Simulation summary

1. atomic Si adsorbed on Si-terminated C54-TiSi2(111) precovered with 8.8 Si per nm², cell cross-section 1.82 nm^2: rev-vdW-DF2 (remark: the search may have missed a lower arrangement of the layer) shortest Si(adsorbate)–Si(surface) bond length 2.41 Å, closest Si(ads)–Ti(surf) contact 2.88 Å
2. Si(100)-(2×1) with one OH and one H coadsorbed on each dimer in a non-alternating arrangement along the row, surface O atom (bonded to Si, and to Hf of the adsorbate; 0.2 Å above the adsorbate-free surface's top heavy atom) beside reacted Hf(NEt2)4 (turned into C16H41HfN4 (with H from the slab, on O)), adsorbed at an areal density of 0.42/nm²: PBEsol ΔSCF on r2SCAN+rVV10 geometries (remark: its lab check passed, but had no case like this; the surface is metastable, as it has a lower form; other products may be lower) O 1s BE (vs. E_vac of the adsorbate-free surface, one-point calibration to experiment) 534.69 eV
3. amorphous ternary oxide containing gallium and zinc in a mole ratio of 1 to 1, O atom (of a hydroxyl; neighbours Ga at 1.86 Å (which has 4 O), Zn at 2.02 Å (4 O); H at 0.986 Å; 0.99 Å from the defect) at interstitial H (charge +1; as a hydroxyl; nearest metals Ga at 2.3 Å, Ga at 2.3 Å, Zn at 2.4 Å, Ga at 2.7 Å and Zn at 3.0 Å): DFT-r2SCAN (remark: not checked against measurements; a learned potential made the glass; includes a lasting rearrangement of the glass; without the cell's charged background, about 0.2 eV higher per unit of positive charge; with the core hole its sign may differ) O 1s binding energy shift without final-state effects, relative to the O average in the defect-free film 0.44 eV, ΔEB(O 1s, initial state) with respect to the same site in the defect-free cell 0.40 eV
4. RuAl (Pm-3m), Re at the Ru position: PBEsol on r2SCAN geometries (remark: not checked against measurements) solution energy of Re relative to bulk Re and bulk Ru 1.24 eV